Simulation summary

With revTPSS, we obtain for HfTi2VO8 (#47) a theoretical bandgap of 0.0 eV.